Calculated properties

compound  space group  system  functional  result
MgZn2F6  P42/mnm  (100) surface, ending in 3 F over MgZn2, from the bulk band edges  r2SCAN meta-GGA  electron affinity (EA) 4.2 eV
Sr2RhTaO6  I4/m, #87  Rh_Sr center  r2SCAN with HSE06 band edges  (0/+) donor level above the valence band 1.05 eV; donor ionization energy (0/+) 1.97 eV; acceptor ionization energy (-/0) 2.28 eV; (-/0) acceptor level below the conduction band 0.74 eV; (2-/-) double acceptor level above the valence band 2.65 eV; (2-/-) double acceptor level below the conduction band 0.37 eV
(101) LaNi2P2 surface  I4/mmm, #139  P termination above Ni  r2SCAN meta-GGA  work function 4.5 eV
wilhelmkleinite (ZnFe2(AsO4)2(OH)2)  -  (011)-oriented surface, 0.5 H (out of OH) termination above a half layer of O, a half layer of Zn, a half layer of O, OH0.5 (out of OH), FeO, H, O, O, As, O, O, O, Fe and O, from the bulk band edges  r2SCAN+U  electron affinity (EA) 4.2 eV